First-principles data

According to PBEsol, trigonal ScInN2 (11-20) [P3m1, #156] (8.9 Å thick film) has an ionization energy of 4.6 eV.

According to PBEsol, monoclinic TiSiO4 [C2, #5] has a lattice constant a of 5.593 Å, a lattice constant b of 9.686 Å, a lattice constant c of 9.082 Å and a β of the conventional cell of 90.00 °.

According to PBEsol, Cl substituting for O (site 1 of 5) in Ba2ScTaO6 [Pmm2] (1 in 24) (remark: doubtful) has a net spin moment of the cell of 0.334 μB and a largest spin moment on one atom of 0.069 μB.

At the r2SCAN level, a neutral vacant Cd site in cubic CdHg3Te4 [P-43m, #215] (supercell of 32 atoms) shows a mean outward shift of the defect site's first shell of neighbours of -0.262 Å and a largest shift of a host atom of 0.262 Å.

At the HSE06@PBE level, the (001) surface of cotunnite HfO2 [Pnma] (13.0 Å film) shows a calculated band gap of 5.5 eV. In the lab, HfO2 (phase not stated) shows a band gap of 6.0 eV (gate oxide).

According to mBJ, rhombohedral CrF3 [R-3c, #167] has a largest spin moment on one atom of 2.769 μB. When CrF3 (R-3c) is measured, the ordered moment is 3 μB (rhombohedral VF3 type, for Cr, neutron diffraction).

At the PW91 level, the (10-10) surface of hcp Al [P63/mmc] (9.8 Å film) shows a density of states within about 0.2 eV of the Fermi level of 0.500 states/eV per atom.

According to LDA, a neutral vacant Si site (site 2 of 7) in monoclinic Ge3Si7 [Cm, #8] (30-atom host supercell, Si-rich regime) has a formation energy of 2.5 eV.

According to PET-MAD-S 1.6+D3(BJ) (machine-learned potential), monoclinic Ru2GaP [P21, #4] has a formation energy of -0.5 eV/atom.

According to LAK, tetragonal NiPdMn2 [I4/mmm, #139] (remark: not the ground state; doubtful: it includes the strain energy of another functional's geometry) has an energy of mixing from NiMn and PdMn in the Pm-3m structure of 61.03 meV/atom.

According to PET-OMAD-S+D3(BJ) (machine-learned potential), monoclinic InGaSeTe [Cm, #8] (remark: doubtful: it relaxed to a cell whose proportions differ from the given one's by over 8%) has a shear modulus (Hill average) of 20.59 GPa, a Young's modulus (Hill average) of 53.28 GPa and a Poisson's ratio (Hill average) of 0.294.

At the PBEsol+D3(BJ) level, trigonal Cd2SSe (11-20) [P3m1, #156] (8.6 Å thick film) (remark: doubtful: it includes the strain energy of another functional's geometry) shows a surface energy of 0.5 J/m2.

At the HSE06 level, In-site Sn (site 2 of 3) in a sheet of AlIn3Se4 (1/9 substitution) (remark: doubtful) shows an ionization energy of 5.0 eV.

According to PBEsol, orthorhombic TiTa (010) [Cmmm, #65] (9.2 Å thick film) has a surface energy of 2.3 J/m2.

At the HSEsol level, zinc-blende GaAs [F-43m] shows a calculated smallest direct gap of 1.191 eV. As measured, it has a band gap of 1.43 eV (sphalerite, at Γ).

At the PBE level, trigonal Cd2SeTe (11-20) [P3m1, #156] (9.1 Å thick film) shows an electron affinity of 4.1 eV.